Simulation summary

Formula, Symmetry, Method, ρλ along the worst axis [×10⁻¹⁶ Ω m²], Current spin polarisation P [%]
Y3Co2Pd, "P4/mmm, No. 123", r²SCAN, 20.4, 65